Crystal  Space group  System  Method  Remark  Result
HfWSe5  I4mm  -  DFT (PBE)  -  density of states within about 0.2 eV of the Fermi energy 0.590 states/eV per atom
rutile VO2  -  -  DFT (PBE)  -  density of states within about 0.2 eV of the Fermi energy 0.513 states/eV per atom; spin polarization ratio near the Fermi energy 96.64 %
Nb  Im-3m  -  DFT (LDA)  -  density of states within about 0.2 eV of the Fermi energy 1.437 states/eV per atom; average vF 5.880 10⁵ m/s
tetragonal MoB  I41/amd  -2.4% (001) biaxial strain  DFT (LDA)  doubtful: the average over energy may be far from the value at the Fermi level itself, and can even change the other way  density of states within about 0.2 eV of the Fermi energy 0.319 states/eV per atom
orthorhombic Rh2ZnGe3  Fmm2  -  DFT (PBE)  -  density of states within about 0.2 eV of the Fermi energy 0.467 states/eV per atom
orthorhombic TaTiSi4  Amm2  -  AM05  -  density of states within about 0.2 eV of the Fermi energy 0.437 states/eV per atom
monoclinic InGaPSb  Pm  -0.75% (001) biaxial strain  DFT (PBE)  -  density of states within about 0.2 eV of the Fermi energy 0.068 states/eV per atom; energy relative to the unstrained structure 1.047 meV/atom; mean in-plane normal stress in the tension-positive convention -0.761 GPa
Sn5Ge3  P-43m  -  DFT (r2SCAN)  -  density of states within about 0.2 eV of the Fermi energy 0.024 states/eV per atom
monoclinic PtCuAl2  Cm  -  DFT (PBE)  -  density of states within about 0.2 eV of the Fermi energy 0.263 states/eV per atom; average vF 7.744 10⁵ m/s; direction-averaged Drude plasma frequency 5.933 eV; ρ × λ (directional average) 13.19 10⁻¹⁶ Ω m²
hexagonal RhPtCu6  P-6m2  -  DFT (PBE)  -  density of states within about 0.2 eV of the Fermi energy 0.545 states/eV per atom
ScGe2InTe5  P3m1  at 4 GPa  DFT (PBE)  -  density of states within about 0.2 eV of the Fermi energy 0.413 states/eV per atom
tetragonal RuO2  I41/amd  -  LAK  -  density of states within about 0.2 eV of the Fermi energy 0.548 states/eV per atom
hexagonal NbN  P63mc  -  DFT (PBEsol)  -  density of states within about 0.2 eV of the Fermi energy 0.289 states/eV per atom; average vF 3.200 10⁵ m/s
Zr2TiPtSi4  Pm  +2% biaxial strain in the (001) plane  WC  -  density of states within about 0.2 eV of the Fermi energy 0.503 states/eV per atom
Co3Au  Pm-3m  -  DFT (PBE)  -  density of states within about 0.2 eV of the Fermi energy 0.998 states/eV per atom; average vF 3.548 10⁵ m/s; spin polarization ratio near the Fermi energy -73.35 %; maximum spin magnetic moment on a single atom 1.750 μB
WTe2  -  two-dimensional structure, biaxially strained in plane by +2%  DFT (PBE)  -  density of states within about 0.2 eV of the Fermi energy 0.145 states/eV per atom
tetragonal FePtNi6  P4/mmm  -  DFT (PBEsol)  -  density of states within about 0.2 eV of the Fermi energy 1.252 states/eV per atom; spin polarization ratio near the Fermi energy -62.50 %; maximum spin magnetic moment on a single atom 2.796 μB
CoAl3  P4/mmm  +2.4% uniaxial strain along [100]  WC  -  density of states within about 0.2 eV of the Fermi energy 0.491 states/eV per atom; average vF 5.431 10⁵ m/s
SnPb2Ge3  I-4m2  +0.75% biaxial strain in the (001) plane  DFT (PBE)  -  density of states within about 0.2 eV of the Fermi energy 0.160 states/eV per atom; energy relative to the unstrained structure 0.536 meV/atom; mean in-plane normal stress in the tension-positive convention 0.401 GPa
Pt2Si  P63/mmc  -  rSCAN  -  density of states within about 0.2 eV of the Fermi energy 0.389 states/eV per atom
Ta4ReS10  -  sheet  DFT (PBE)  -  density of states within about 0.2 eV of the Fermi energy 0.485 states/eV per atom
tetragonal Mo2N  I41/amd  -1.2% (001) biaxial strain  DFT (LDA)  -  density of states within about 0.2 eV of the Fermi energy 0.662 states/eV per atom
face-centered cubic Mo  -  -  DFT (r2SCAN)  -  density of states within about 0.2 eV of the Fermi energy 1.168 states/eV per atom; average vF 5.582 10⁵ m/s
trigonal In2Ga2P3Sb  P3m1  -  DFT (LDA)  doubtful  density of states within about 0.2 eV of the Fermi energy 0.112 states/eV per atom